First-principles data

[DFT (r2SCAN)] L12 Pt3In: lowest ω_opt(Γ) (< 0 if imaginary) = 98.94 cm^-1
[DFT-PBEsol] MgPt5 (Cmmm): lowest ω_opt(Γ) (< 0 if imaginary) = 95.60 cm^-1
[DFT (LDA)] tetradymite Bi2Te2S, +2.25% [1-100]/[0001] shear strain: lowest ω_opt(Γ) (< 0 if imaginary) = 39.95 cm^-1
[PET-OMat-S (machine-learned potential)] orthorhombic Ti2V2CN3 (Cmmm): lowest ω_opt(Γ) (< 0 if imaginary) = 139.8 cm^-1
[DFT-PBEsol] orthorhombic Cs3Au2Br (Immm): lowest ω_opt(Γ) (< 0 if imaginary) = 24.80 cm^-1, relative permittivity ε_r (electronic contribution, averaged over directions) = 3.521, n_∞ (orientational average) = 1.877
[r²SCAN+D3(BJ)] tetragonal Rb2TeO2F4 (I4/m): lowest ω_opt(Γ) (< 0 if imaginary) = 43.77 cm^-1, relative permittivity ε_r (electronic contribution, averaged over directions) = 2.162, n_∞ (orientational average) = 1.470, birefringence Δn (n_e − n_o) = 0.043
[MACE-MPA-0 (machine-learned potential)] monoclinic Ag2PbBr4 (C2/m), biaxial ε_∥ = -0.75%, (010) plane: lowest ω_opt(Γ) (< 0 if imaginary) = 16.16 cm^-1
[HSE06+D3(BJ)] TaReS3Te (P3m1): lowest ω_opt(Γ) (< 0 if imaginary) = 30.44 cm^-1
[HISS] cubic BaSrNb2O6 (Fm-3m): lowest ω_opt(Γ) (< 0 if imaginary) = 96.39 cm^-1
[DFT (r2SCAN)] hcp Ni: lowest ω_opt(Γ) (< 0 if imaginary) = 109.6 cm^-1
[DFT (r2SCAN)] monoclinic Ba4Y3LuO10 (Cm), biaxial ε_∥ = -3%, (010) plane: lowest ω_opt(Γ) (< 0 if imaginary) = 65.59 cm^-1, relative permittivity ε_r (electronic contribution, averaged over directions) = 3.766, n_∞ (orientational average) = 1.940
[r²SCAN+D3(BJ)] monoclinic NaCdI3 (C2/m): lowest ω_opt(Γ) (< 0 if imaginary) = 19.70 cm^-1, relative permittivity ε_r (electronic contribution, averaged over directions) = 4.088, n_∞ (orientational average) = 2.022
[DFT (r2SCAN)] NaYS2 (R-3m): lowest ω_opt(Γ) (< 0 if imaginary) = 128.2 cm^-1, relative permittivity ε_r (electronic contribution, averaged over directions) = 4.741, n_∞ (orientational average) = 2.177, birefringence Δn (n_e − n_o) = -0.256
[GFN1-xTB (tight binding)] monoclinic Sn2SiGe5 (Cm), biaxial ε_∥ = +1%, (001) plane: lowest ω_opt(Γ) (< 0 if imaginary) = 35.77 cm^-1
[DFT-PBEsol] tetragonal CuGa3Sb2Te2 (P-4m2): lowest ω_opt(Γ) (< 0 if imaginary) = 45.58 cm^-1
[hybrid DFT (HSE06)] monoclinic VNi (P2_1/m): lowest ω_opt(Γ) (< 0 if imaginary) = 126.2 cm^-1
[DFT (r2SCAN)] tetragonal Mg2La2Pd (I4/mmm): lowest ω_opt(Γ) (< 0 if imaginary) = 50.34 cm^-1
[DFT (r2SCAN)] post-perovskite MgGeO3 (Cmcm), ε_biax = +2% in the (010) plane, all other strains zero: lowest ω_opt(Γ) (< 0 if imaginary) = 80.39 cm^-1, relative permittivity ε_r (electronic contribution, averaged over directions) = 3.740, n_∞ (orientational average) = 1.934 [lab value: unstrained MgGeO3 (phase not stated): refractive index 1.741 (at 589 nm, least principal value)]
[DFT (r2SCAN)] fluorite-type PtAl2 (Fm-3m), -3.6% uniaxial deformation along [001]: lowest ω_opt(Γ) (< 0 if imaginary) = 240.1 cm^-1
[hybrid DFT (HSE06)] chalcopyrite MgSiAs2, biaxial ε_∥ = +3%, (001) plane: lowest ω_opt(Γ) (< 0 if imaginary) = 87.56 cm^-1
[DFT-PBEsol] tetragonal HfTiZnIn (P4mm): lowest ω_opt(Γ) (< 0 if imaginary) = 92.39 cm^-1
[DFT-PBEsol] cubic NaBaLaWO6 (F-43m): lowest ω_opt(Γ) (< 0 if imaginary) = -140.2 cm^-1
[PET-OMat-S (machine-learned potential)] orthorhombic BeHg2S3 (Imm2): lowest ω_opt(Γ) (< 0 if imaginary) = 25.50 cm^-1, lattice thermal conductivity at 300 K, averaged over x, y and z = 1.435 W/(m K), directionally averaged lattice thermal conductivity at 300 K without isotope scattering = 1.439 W/(m K)
[DFT (r2SCAN)] tetragonal AgSc3As2Se2 (P-4m2): lowest ω_opt(Γ) (< 0 if imaginary) = 25.89 cm^-1, relative permittivity ε_r (electronic contribution, averaged over directions) = 7.072, n_∞ (orientational average) = 2.659
[DFT-PBEsol] tetragonal RbF2 (I4/mmm), +1% uniaxial deformation along [100]: lowest ω_opt(Γ) (< 0 if imaginary) = 87.94 cm^-1
[HISS] ScGe2 (Cmcm), +3.6% uniaxial strain along [001]: lowest ω_opt(Γ) (< 0 if imaginary) = 85.35 cm^-1
[DFT-PBEsol] tetragonal PtAuAgZn (P4mm): lowest ω_opt(Γ) (< 0 if imaginary) = 63.02 cm^-1, basal-plane ρ_e-ph at 300 K = 3.872 μΩ cm, phonon-limited resistivity along the c axis at 300 K = 3.757 μΩ cm, electron-phonon coupling parameter = 0.182, 300 K electron mean free path = 28.32 nm
[DFT-PBEsol] CeFeGe3 (I4mm), +2% uniaxial strain along [001]: lowest ω_opt(Γ) (< 0 if imaginary) = 101.2 cm^-1
[hybrid DFT (HSE06)] orthorhombic WZr3C4 (Amm2): lowest ω_opt(Γ) (< 0 if imaginary) = 100.3 cm^-1
[r²SCAN+D3(BJ)] WV2S2Se4 (Cm), on the lattice of WMo2S2Se4: lowest ω_opt(Γ) (< 0 if imaginary) = 82.74 cm^-1
[rVV10] tetragonal Ca3AsBrCl2 (P4/mmm): lowest ω_opt(Γ) (< 0 if imaginary) = 30.89 cm^-1
[PET-OMat-S (machine-learned potential)] YAuAg (Cmcm): lowest ω_opt(Γ) (< 0 if imaginary) = 54.19 cm^-1